Computed values

At the GGA-PBEsol level, an atomically thin sheet of LaOCl shows a calculated energy band gap of 4.21 eV. According to GGA-PBE, SnGeSiN4 (Pm, monoclinic) (-2% biaxial strain in the (001) plane) has a lattice parameter a of 8.041 Å, a unit-cell parameter b of 3.083 Å, a lattice parameter c of 8.322 Å, a theoretical density of 5.030 g cm⁻³, an avg. NN distance rNN of 1.818 Å and a min. Sn–1NN distance of 1.988 Å. According to GGA-PBEsol, Fe2SSe (P2_1/m, monoclinic) has a DOS within ~0.4 eV of EF of 0.991 states/eV per atom and a maximum local spin moment of 1.736 μ_B. At the PET-OMat-S+D3(BJ) (machine-learned potential) level, SnZnN2 (R3m, rhombohedral) (remark: without LO-TO splitting) shows a highest phonon wavenumber at q = 0 (without LO–TO splitting) of 625 cm^-1. At the SevenNet-l3i5 (machine-learned potential) level, a sheet of MoS2 (+0.8% uniaxial strain in its plane, at right angles to a shortest lattice vector) (remark: without LO-TO splitting) shows a highest phonon wavenumber at q = 0 (without LO–TO splitting) of 467 cm^-1. Measurements on MnCaO3 (perovskite, Pnma) find an ordered moment of 2.6 μB (for Mn, neutron diffraction). According to GGA-PBE, perovskite MnCaO3 (Pnma, orthorhombic) (spins alternating (010) planes) has a maximum local spin moment of 2.624 μ_B and a ΔE vs. FM start of -33.83 meV per Mn atom. According to vdW-DF-cx, V3Au2S6Te (P-62m, hexagonal) (on the lattice of Ag2V3S6Te) has a calculated energy band gap of 0.00 eV. According to EAM (force field), Co2PdNi2 (R-3m) (at 5 GPa) has a cell volume per atom of 11.6 Å^3/atom.